Simulation summary

According to ωB97M-V//ωB97X-D3(BJ), gaseous Fe(C2Me2)(CO)4 (name: (2-butyne)tetracarbonyliron) has a change in the cation's energy on relaxing from the neutral's geometry of -0.96 eV.

At the ωB97M-V//ωB97X-D3(BJ) level, gaseous MnCp(C2H4)(CO)2 (name: dicarbonyl(cyclopentadienyl)(ethylene)manganese) shows a change in the cation's energy on relaxing from the neutral's geometry of -0.58 eV.

According to ωB97M-V//ωB97X-D3(BJ), gaseous Cu(nacnac)(OH2) (name: aqua(N,N'-dimethyl-2,4-pentanediiminato)copper) (remark: a structure keeps a stray imaginary mode) has a change in the cation's energy on relaxing from the neutral's geometry of -0.17 eV.

At the ωB97M-V//ωB97X-D3(BJ) level, gaseous Mo(CO)5(thf) (name: pentacarbonyl(tetrahydrofuran)molybdenum) shows a change in the cation's energy on relaxing from the neutral's geometry of -0.38 eV and a change in the anion's energy on relaxing from the neutral's geometry (the anion is in loosely held pieces) of -0.70 eV.